First-principles data

crystal; space group; theory; density [g/cm³]; energy above competing phases [meV/atom]; cohesive energy [eV/atom]; states at Fermi level [per eV per atom]
NiCoCr3SiC; F-43m; r2SCAN; 6.91; 6; 4.79; 0.38
GaNb4C2; Cmcm; r2SCAN; 7.91; 26; 6.85; 0.42